Within DFT (PBEsol), CdMn$_{2}$Te$_{4}$Zn (Cm) is found to have a formation energy from the elements of -0.13 eV per atom.